{"compound": "Sn2SSe", "space_group": "Cm", "method": "DFT (PBE)", "remark": "doubtful", "calculated energy gap [eV]": 0.73}
{"compound": "ilmenite-type ZnSiO3", "space_group": "R-3", "method": "DFT (PBE)", "calculated direct gap Eg,dir [eV]": 3.830}
{"compound": "In2GaAlO6", "space_group": "P-6m2", "system": "+2.25% uniaxial strain along [0001]", "method": "DFT (PBEsol)", "average volume per atom [A^3/atom]": 11.4}
{"compound": "orthorhombic tridymite (SiO2)", "space_group": "C2221", "method": "DFT (PBE)", "largest Si–ligand distance in the first coordination shell [Å]": 1.637}
{"compound": "AlNaCs2Cl6", "space_group": "Fm-3m", "system": "-2% biaxial strain in the (001) plane", "method": "PBE0@PBE", "calculated energy gap [eV]": 6.38}
{"compound": "WO2", "space_group": "P42/mnm", "system": "on the lattice of ZrO2", "method": "DFT (PBE)", "DOS within ~0.2 eV of EF [states/eV per atom]": 0.930}
{"compound": "ZrHfPb2O6", "space_group": "I4mm", "system": "+1% biaxial strain in the (110) plane", "method": "DFT (PBEsol)", "electron effective mass [mₑ]": 0.33}
{"compound": "SnCSi", "space_group": "P3m1", "method": "DFT (PBEsol)", "E_form [eV atom⁻¹]": 0.99}